amorphous Si3N4 with surface densities of 4.3 NH2 and 4.3 NH per nm², reaction N-H* + HfCp2Cl2 → N-Hf(C5H5)2Cl* + HCl (HfCp2Cl2 = dichlorobis(cyclopentadienyl)hafnium), slab cell with a surface area of 1.16 nm² by optB88-vdW//r²SCAN+rVV10 (remark: not checked against measurements; its edge-sharing tetrahedra may be unusually reactive; one patch of a glass that a learned potential made; the adsorbed by-product has given its proton to another atom; the slab has a lower form) -> ΔEr for forming the adsorbed products from the non-interacting reactants -0.96 eV, byproduct desorption energy, E_des 1.33 eV
a-SiO2 slab with 4.1 surface OH per nm², reaction O-[C3H9Si]* + Si2Cl6 → O-Si(SiCl3)Cl2* + [C3H9Si]Cl at a full inhibitor layer of (dimethylamino)trimethylsilane (bound by SiMe3(NMe2) + H* → SiC3H9* + C2H7N; 2.8 per nm²), less one molecule per cell,, slab cell with a surface area of 1.45 nm² by r²SCAN+rVV10 (remark: not checked against measurements; one patch of a glass that a learned potential made; the slab has a lower form) -> ΔEr for forming the adsorbed products from the non-interacting reactants 0.21 eV, reaction energy from the separated reactants to the separated products 0.12 eV
reaction Mo(CH2CHCH2)(Cp)* → Mo(CH2CHCH2)* + (Cp)* on Mo(321) by rev-vdW-DF2 (remark: this method puts whole depositions too far uphill) -> energy of reaction with all species adsorbed separately -0.23 eV
the reaction cyclo[CCCCHCHCH]* → CCHCHCHCC* on Ir(111) by RPBE//rev-vdW-DF2 (remark: not checked against measurements) -> energy of reaction with all species adsorbed separately -0.78 eV
bond scission of adsorbed BOH that gives OH* and B* on ruthenium (0001) by RPBE//rev-vdW-DF2 (remark: not checked against measurements) -> energy of reaction with all species adsorbed separately 1.32 eV
the reaction H2* → 2 H* on Rh(111) by optB88-vdW//rev-vdW-DF2 (remark: not checked against measurements) -> energy of reaction with all species adsorbed separately -0.53 eV
amorphous Ta2O5 surface with 4.7 OH groups per nm² after bis(ethylcyclopentadienyl)ruthenium reacts with O-H* to form O-Ru(EtCp)* and release ethylcyclopentadiene, reaction Ru(EtCp)* + H2 → RuH* + EtCpH, slab cell with a surface area of 1.27 nm² by rev-vdW-DF2//r²SCAN+rVV10 (remark: not checked against measurements; one patch of a glass that a learned potential made; other bonds change too; the slab has a lower form) -> ΔEr for forming the adsorbed products from the non-interacting reactants 0.25 eV
the reaction AlH3(N(CH3)3)* → AlH2(N(CH3)3)* + H* on Cu(111) by rev-vdW-DF2 (remark: this method puts whole depositions too far uphill) -> energy of reaction with all species adsorbed separately -0.12 eV
the reaction TiF4* + AlI2* → AlFI2* + TiF3* on Al-terminated γ-TiAl(110) by RPBE//rev-vdW-DF2 (remark: this method puts whole depositions too far uphill; may include the slab's own magnetism) -> energy of reaction with all species adsorbed separately 0.49 eV
bare Pt(111) surface, reaction MoO2Cl2 → MoO2Cl* + Cl*, slab cell with a surface area of 1.07 nm² by RPBE//r²SCAN+rVV10 (remark: not checked against measurements; its electronic state is in doubt) -> ΔEr for forming the adsorbed products from the non-interacting reactants 0.21 eV
clean germanium (001) surface with a 2×1 reconstruction, reaction SiH2(g) → SiH2* (addition to dangling bonds; the Si atom bridges the two sites) at neighbouring atoms of two dimers in one row (bare Ge and bare Ge), lateral cell area of 2.56 nm² by RPBE//r²SCAN+rVV10 (remark: not checked against measurements; a structure isn't fully relaxed) -> reaction energy from separated reactants to product -2.33 eV
the reaction Mo(C6H6)(NH3)* → Mo(C6H6)(NH2)* + H* on Mo/N-terminated β-Mo2N(001) by RPBE//rev-vdW-DF2 (remark: this method puts whole depositions too far uphill; close to its periodic image, so may depend on the cell's size) -> energy of reaction with all species adsorbed separately -1.00 eV